Task: estimate the PET-OMAD-S (machine-learned potential) result for Cd$_{3}$BeTe$_{3}$S (R3m, #160).
Answer: volume per atom 28.3 A^3/atom

Task: estimate the PET-OMat-S (machine-learned potential) result for yttrium zinc tin oxide (Y$_{2}$ZnSnO$_{6}$) (C2/m, #12).
Answer: volume per atom 12.9 A^3/atom

Task: estimate the r2SCAN result for nickel cadmium fluoride (NiCdF$_{6}$) (R-3, #148) (uniaxial [0001] strain of -1%).
Answer: volume per atom 12.2 A^3/atom

Task: estimate the rVV10 result for Mo$_{2}$TiS$_{2}$Se$_{4}$ (P3m1, #156) (pressurized to 0.5 GPa).
Answer: volume per atom 20.3 A^3/atom